{"compound": "hexagonal MoC", "space_group": "P-6m2", "system": "substitutional Cu on the Mo site, chemical-potential range limited by precipitation of the pure elements or by vacancies forming spontaneously, without other compounds as competing phases", "method": "RPBE on r²SCAN geometries", "remark": "not checked against measurements", "solution energy (Mo-rich, Cu from bulk Cu) [eV]": 3.94, "solution energy (C-rich, Cu from bulk Cu) [eV]": 3.57}
{"compound": "extra Bi atom in organosilicate glass (SiCOH) with CH2 as a quarter of its bridges", "system": "q = +1, EF = Eg/2 above the VBM, average of the lowest-energy sites of all cells", "method": "PBEsol on r²SCAN geometries", "remark": "not checked against measurements; the glass is a bond-switching model", "solution energy (against bulk Bi) [eV]": 3.12, "solution energy (against a free Bi atom) [eV]": 0.22}
{"compound": "RuSi", "space_group": "Pm-3m", "system": "B trapped at a vacancy of Ru, B next to 2 Si and 4 Ru, host Si displaced off the lattice sites, including the vacancy's formation, B taken from B2H6 with release of H2, removed Ru referred to the pure element", "method": "RPBE on rescaled r²SCAN geometries", "remark": "not checked against measurements", "solution energy (without zero-point energy) [eV]": 3.87, "solution energy (with zero-point energy from r2SCAN) [eV]": 3.57}
{"compound": "Sb interstitial in a-Si3N4", "system": "q = -1, EF = Eg/2 above the VBM, average of the lowest-energy sites of all cells", "method": "HSE06 on r²SCAN geometries", "remark": "not checked against measurements; a learned potential made the glass; the guest binds to a flaw of the glass in some cells", "solution energy (against a free Sb atom) [eV]": 1.34}
{"compound": "amorphous SiBCN (hydrogen content 8 at.%, cell composition Si28B24N54C8H10)", "system": "one Ar atom, lowest-energy interstitial site of one cell, centre 3.04 Å from the nearest pristine host atom, shortest contact with the host Ar···H 3.03 Å", "method": "r²SCAN+rVV10", "remark": "not checked against measurements; the glass is a bond-switching model", "solution energy (from the free gas, negative if bound) [eV]": -0.30, "zero-point correction to the solution energy [eV]": 0.01}
{"compound": "amorphous HfSiO4", "system": "one triplet O2 molecule, at one cell's lowest site, centred 3.1 Å from the nearest atom of the undisturbed glass, closest contact O to Hf 2.78 Å", "method": "r²SCAN on r²SCAN+rVV10 geometries", "remark": "not checked against measurements; a learned potential made the glass; bonds of the glass change; the search can miss sites where the gas takes an electron or reacts", "solution energy (from the free gas, negative if bound) [eV]": -0.14}
{"compound": "hydrogenated a-SiCN containing 21 atom % H (Si46N32C26H28 supercell)", "system": "one Ar atom, lowest-energy interstitial site of one cell, centre 2.35 Å from the nearest pristine host atom, shortest contact with the host Ar···H 2.39 Å", "method": "r²SCAN+rVV10", "remark": "not checked against measurements; the glass is a bond-switching model", "solution energy (from the free gas, negative if bound) [eV]": -0.25, "zero-point correction to the solution energy [eV]": 0.01}
{"compound": "cubic CoSi2", "space_group": "Fm-3m", "system": "substitutional Ti on the Si site, chemical-potential range limited by precipitation of the pure elements or by vacancies forming spontaneously, without other compounds as competing phases", "method": "optB86b-vdW on r²SCAN geometries", "remark": "not checked against measurements", "solution energy (Co-rich, Ti from bulk Ti) [eV]": -0.92, "solution energy (Si-rich, Ti from bulk Ti) [eV]": -0.25}
{"compound": "NbN", "space_group": "P-6m2", "system": "interstitial Mo", "method": "PBEsol on r²SCAN geometries", "remark": "not checked against measurements", "solution energy (against bulk Mo) [eV]": 11.79}
{"compound": "Ni3Al", "space_group": "Pm-3m", "system": "C trapped at a vacancy of Ni, C next to 5 Ni, including the vacancy's formation, C taken from diamond, removed Ni referred to the pure element", "method": "r²SCAN+rVV10 on rescaled r²SCAN geometries", "remark": "not checked against measurements; run without spin, though r2SCAN would give the crystal moments", "solution energy (without zero-point energy) [eV]": 1.21}
{"compound": "hexagonal WC", "space_group": "P-6m2", "system": "substitutional Co on the C site, chemical-potential range limited by precipitation of the pure elements or by vacancies forming spontaneously, without other compounds as competing phases", "method": "DFT (r2SCAN)", "remark": "not checked against measurements", "solution energy (W-rich, Co from bulk Co) [eV]": 5.60, "solution energy (C-rich, Co from bulk Co) [eV]": 6.06}
{"compound": "extra Ba atom in organosilicate glass (SiCOH) with CH2 as a quarter of its bridges", "system": "q = +1, EF = Eg/2 above the VBM, average of the lowest-energy sites of all cells", "method": "PBEsol on r²SCAN geometries", "remark": "not checked against measurements; the glass is a bond-switching model", "solution energy (against bulk Ba) [eV]": -0.26, "solution energy (against a free Ba atom) [eV]": -2.38}
{"compound": "cubic ZrC", "space_group": "Fm-3m", "system": "interstitial H, lowest-energy site, H coordinated by 1 C, relative to gas-phase H2", "method": "PBEsol on rescaled r²SCAN geometries", "remark": "not checked against measurements", "solution energy (without zero-point energy) [eV]": 0.51, "solution energy (with zero-point energy from r2SCAN) [eV]": 0.68}
{"compound": "cubic WN", "space_group": "Pm-3m", "system": "substitutional Mo on the W site", "method": "RPBE on r²SCAN geometries", "remark": "not checked against measurements", "solution energy (against bulk Mo and bulk W) [eV]": -0.02}
{"compound": "extra Sb atom in organosilicate glass (SiCOH) with CH2 as a quarter of its bridges", "system": "q = +3, EF = Eg/2 above the VBM, average of the lowest-energy sites of all cells", "method": "PBEsol on r²SCAN geometries", "remark": "not checked against measurements; the glass is a bond-switching model", "solution energy (against bulk Sb) [eV]": 8.91, "solution energy (against a free Sb atom) [eV]": 5.81}
{"compound": "trigonal Ta2C", "space_group": "P-3m1", "system": "substitutional Ru on the C site, chemical-potential range limited by precipitation of the pure elements or by vacancies forming spontaneously, without other compounds as competing phases", "method": "PBEsol on r²SCAN geometries", "remark": "not checked against measurements", "solution energy (Ta-rich, Ru from bulk Ru) [eV]": 5.06, "solution energy (C-rich, Ru from bulk Ru) [eV]": 7.06}